With vdW-DF2, we obtain for Ge(Bi) (8-fold site) in MgLa3Bi5 (P63/mcm, hexagonal) (1 of 20 replaced) (remark: doubtful: it includes the strain energy of another functional's geometry) a substitution energy of 0.58 eV.

Calculations on Cu3ScAl2SiSe8 (P-4, tetragonal) with TASK yield a calculated energy band gap of 2.24 eV.

Calculations on the (001) surface of Ti3Ge (Cmcm) (9.1 Å film) with HSE yield a D(E) averaged from about 0.2 eV below to about 0.2 eV above EF of 0.824 states/eV per atom.

Calculations on the (110) facet of Zn2SnO4 (Cmmm, orthorhombic) (slab thickness = 9.6 Å) with GGA-PBEsol yield a calculated minimum direct band gap of 1.444 eV.

With HSE, we obtain for V(Cl)^{0} in Rb2ThCl2I4 (C2/m, monoclinic) (36 atoms per supercell, pure elements as reference) (remark: doubtful: it includes the strain energy of another functional's geometry) a formation energy of 4.37 eV.

Calculations on Si(Sn) in Ruddlesden-Popper Ba2SnO4 (I4/mmm, tetragonal) (1 of 5 replaced) with HSE yield a cell parameter a of 4.088 Å, a c of 13.24 Å, a mean dopant–neighbour distance over the 6 closest atoms of 1.860 Å and a ΔV_atom/V_atom of -3.244 %.

With r2SCAN+D3(BJ), we obtain for a nanosheet of SbP (R3m, rhombohedral) (3-layer) (remark: doubtful) a work function φ of 3.73 eV.

Calculations on a nanosheet of WMo2ReS8 (Cm, monoclinic) (layer number N = 1) with rev-vdW-DF2 yield a work function φ of 4.28 eV.

Calculations on the (100) facet of Pt2Ni5 (C2/m, monoclinic) (slab thickness = 7.9 Å) with GGA-PBEsol yield a work function φ of 5.12 eV.

Calculations on Mg(Al) in Ta3AlC2 (P63/mmc, hexagonal) (x_Mg = 25%) with HSE yield a D(E) averaged from about 0.4 eV below to about 0.4 eV above EF of 0.226 states/eV per atom.

Calculations on Pb(Si) (site 5 of 6) in Si3Ge2Sn (Pm, monoclinic) (1 of 12 replaced) with GGA-PBEsol yield a calculated gap between the highest occupied and lowest unoccupied levels of 0.000 eV.

With HISS, we obtain for the (100) surface of LaRh2P2 (P4/nmm) (10.4 Å film) (remark: doubtful) a work function φ of 4.01 eV.